| formula | symmetry | method | near-Fermi-level density of states (DOS, window half-width ≈ 0.2 eV) [states/eV per atom] |
|---|---|---|---|
| YIr₂Ga₂ | #139 | LDA | 0.472 |